α-Al2O3 (space group R-3c), C on Al's site next to Si on Al's site, charge +1, spin 1/2, about C3 symmetry, nucleus: O with 1 C at 1.39 Å and 3 Al at 1.97 to 2.17 Å, 1.39 Å from the atom with the most spin, mean of 3 alike by DD-PBE0 on HSE06 geometries -> ¹⁷O A<sub>iso</sub> -15.9 MHz, ¹⁷O anisotropic HFCC A<sub>aniso</sub> (A∥ = A<sub>iso</sub> + 2A_aniso) -13.6 MHz, C<sub>Q</sub>(¹⁷O) -9.13 MHz, integrated spin magnetization in the atom's Voronoi volume 0.065 electrons
MgO, Mg monovacancy neighboring F on the O site (V<sub>Mg</sub>–F<sub>O</sub>), charge +1, spin 1, about Cs symmetry, nucleus: O with 6 Mg at 2.06 to 2.14 Å, 2.94 Å from the atom with the most spin, mean of 3 alike by r²SCAN on HSE06 geometries (remark: HSE06, which gave the structure, may spread the hole too far; in a test radical the isotropic part was over 25% off the all-electron value) -> ¹⁷O A<sub>iso</sub> -1.95 MHz, ¹⁷O anisotropic HFCC A<sub>aniso</sub> (A∥ = A<sub>iso</sub> + 2A_aniso) -3.09 MHz
monoclinic HfO<sub>2</sub> (space group #14), Lu on the Hf site (Lu<sub>Hf</sub>), charge 0, spin 1/2, about C1 symmetry, nucleus: O with 2 Hf at 2.11 to 2.21 Å and 1 Lu at 2.25 Å, with the most spin by HSE (remark: a lower, rearranged state exists) -> ¹⁷O A<sub>iso</sub> -43.7 MHz, ¹⁷O anisotropic HFCC A<sub>aniso</sub> (A∥ = A<sub>iso</sub> + 2A_aniso) -119 MHz, C<sub>Q</sub>(¹⁷O) -14.2 MHz, asymmetry parameter of the electric-field-gradient (EFG) tensor 0.09, integrated spin magnetization in the atom's Voronoi volume 0.802 electrons, net s-electron spin within the atom's projector augmented-wave sphere 0.011 electrons
HfZrO<sub>4</sub> (space group #7), N on the O site neighboring La on the Zr site (N<sub>O</sub>–La<sub>Zr</sub>), polar orthorhombic phase, Hf and Zr in alternate (001) planes, charge +1, spin 1/2, on the O site with 2 Hf and 2 Zr at a mean 2.19 Å, about C1 symmetry, nucleus: O with 2 Zr at 2.01 to 2.24 Å and 1 Hf at 2.10 Å, 2.63 Å from the atom with the most spin by HSE -> ¹⁷O A<sub>iso</sub> -5.86 MHz, ¹⁷O anisotropic HFCC A<sub>aniso</sub> (A∥ = A<sub>iso</sub> + 2A_aniso) -4.27 MHz, C<sub>Q</sub>(¹⁷O) 1.75 MHz, asymmetry parameter of the electric-field-gradient (EFG) tensor 0.45, integrated spin magnetization in the atom's Voronoi volume 0.025 electrons, net s-electron spin within the atom's projector augmented-wave sphere 0.001 electrons
quartz-type GeO<sub>2</sub>, Y on the Ge site (Y<sub>Ge</sub>), charge +2, spin 3/2, about C1 symmetry, nucleus: O with 1 Ge at 1.82 Å and 1 Y at 2.39 Å, 2.9 Å from the atom with the most spin by PBEsol on HSE06 geometries (remark: a lower, rearranged state exists; a state with opposed spins is lower; the ground state is unsure) -> ¹⁷O A<sub>iso</sub> -10.0 MHz, ¹⁷O anisotropic HFCC A<sub>aniso</sub> (A∥ = A<sub>iso</sub> + 2A_aniso) -32.1 MHz, C<sub>Q</sub>(¹⁷O) -8.54 MHz, integrated spin magnetization in the atom's Voronoi volume 0.734 electrons
sinoite (Si<sub>2</sub>N<sub>2</sub>O), O-on-N antisite defect neighboring C on the N site (O<sub>N</sub>–C<sub>N</sub>), charge +1, spin 1/2, about C1 symmetry, nucleus: O with 2 Si at 1.62 Å, 2.82 Å from the atom with the most spin by PBEsol on HSE06 geometries -> ¹⁷O A<sub>iso</sub> -3.57 MHz, ¹⁷O anisotropic HFCC A<sub>aniso</sub> (A∥ = A<sub>iso</sub> + 2A_aniso) -4.22 MHz, C<sub>Q</sub>(¹⁷O) -4.84 MHz, integrated spin magnetization in the atom's Voronoi volume 0.026 electrons
cubic Y2O3 (space group Ia-3), Zn on Y's site, charge 0, spin 1/2, on the Y site with 6 O at a mean 2.28 Å, about C1 symmetry, nucleus: O with 1 Zn at 2.21 Å and 3 Y at 2.29 to 2.33 Å, 2.95 Å from the atom with the most spin by r²SCAN on HSE06 geometries (remark: a lower, rearranged state exists; in a test radical the isotropic part was over 25% off the all-electron value) -> ¹⁷O A<sub>iso</sub> -8.50 MHz, ¹⁷O anisotropic HFCC A<sub>aniso</sub> (A∥ = A<sub>iso</sub> + 2A_aniso) -9.84 MHz
ZnO, Bi on the Zn site (Bi<sub>Zn</sub>), charge +2, spin 1/2, about C3v symmetry, nucleus: O with 4 Zn at 1.98 to 2.07 Å, 3.16 Å from the atom with the most spin by HSE -> ¹⁷O A<sub>iso</sub> -2.95 MHz, ¹⁷O anisotropic HFCC A<sub>aniso</sub> (A∥ = A<sub>iso</sub> + 2A_aniso) -2.20 MHz, C<sub>Q</sub>(¹⁷O) 0.21 MHz, asymmetry parameter of the electric-field-gradient (EFG) tensor 0.00, integrated spin magnetization in the atom's Voronoi volume 0.011 electrons, N<sub>p</sub>↑ − N<sub>p</sub>↓ in the atom's PAW sphere 0.009 electrons
monoclinic ZrO<sub>2</sub>, Sc on the Zr site (Sc<sub>Zr</sub>), charge +1, spin 1, about C1 symmetry, nucleus: O with 3 Zr at 2.06 to 2.14 Å, 2.73 Å from the atom with the most spin by r²SCAN on HSE06 geometries (remark: a lower, rearranged state exists; in a test radical the isotropic part was over 25% off the all-electron value) -> ¹⁷O A<sub>iso</sub> -3.73 MHz, ¹⁷O anisotropic HFCC A<sub>aniso</sub> (A∥ = A<sub>iso</sub> + 2A_aniso) -4.54 MHz
bixbyite In2O3 (space group Ia-3), Ag on In's site, charge -1, spin 1/2, on the In site with 6 O at a mean 2.19 Å, about C2 symmetry, nucleus: O with 1 Ag at 2.12 Å and 3 In at 2.15 to 2.20 Å, 2.12 Å from the atom with the most spin, mean of 2 alike by HSE -> ¹⁷O A<sub>iso</sub> -61.4 MHz, ¹⁷O anisotropic HFCC A<sub>aniso</sub> (A∥ = A<sub>iso</sub> + 2A_aniso) -22.8 MHz, integrated spin magnetization in the atom's Voronoi volume 0.135 electrons, net s-electron spin within the atom's projector augmented-wave sphere 0.008 electrons, N<sub>p</sub>↑ − N<sub>p</sub>↓ in the atom's PAW sphere 0.119 electrons
hafnon (HfSiO<sub>4</sub>), Ni on the Hf site (Ni<sub>Hf</sub>), charge -1, spin 3/2, about Cs symmetry, nucleus: O with 1 Si at 1.62 Å and 1 Hf at 2.09 Å, 2.35 Å from the atom with the most spin by r²SCAN on HSE06 geometries (remark: in a test radical the isotropic part was over 25% off the all-electron value) -> ¹⁷O A<sub>iso</sub> -15.3 MHz, ¹⁷O anisotropic HFCC A<sub>aniso</sub> (A∥ = A<sub>iso</sub> + 2A_aniso) -8.01 MHz
quartz (SiO<sub>2</sub>) (space group #154), Li interstitial defect neighboring Hf on the Si site (Li<sub>i</sub>–Hf<sub>Si</sub>), charge 0, spin 1/2, about C2 symmetry, nucleus: O with 2 Si at 1.60 to 1.62 Å, 4.03 Å from the atom with the most spin, mean of 2 alike by HSE (remark: this charge is never the stable one) -> ¹⁷O A<sub>iso</sub> -3.72 MHz, ¹⁷O anisotropic HFCC A<sub>aniso</sub> (A∥ = A<sub>iso</sub> + 2A_aniso) -0.31 MHz, C<sub>Q</sub>(¹⁷O) -5.12 MHz, asymmetry parameter of the electric-field-gradient (EFG) tensor 0.30, integrated spin magnetization in the atom's Voronoi volume 0.006 electrons, N<sub>p</sub>↑ − N<sub>p</sub>↓ in the atom's PAW sphere 0.001 electrons